Compound	Case	Theory	Remark	Binding energy (positive if bound) relative to interstitial H 6.7 Å into the Si0.5Ge0.5 (Fermi level at the VBM of Si0.5Ge0.5) [eV]
a Si dangling bond (backed by one Ge, one O and one Si) with added H near the interface of HfO2/SiO2 on Si0.5Ge0.5(001) strained to Si	0.6 Å into the Si0.5Ge0.5 from interface 1, the upper (001) face of Si0.5Ge0.5 against SiO2	r2SCAN meta-GGA	one site in one model; a lower structure may be missing; includes a wider rearrangement of the stack; the same calculation in HSE06 missed its lab check	2.60